Computed values

r2SCAN run on ordered NaTa0.5Nb0.5S2 (Pmma, orthorhombic) finished: net spin moment = 0.0 μB per atom
PBEsol run on ordered BaZr0.5Ti0.5O3 (Fm-3m, cubic) finished: net spin moment = 0.0 μB per atom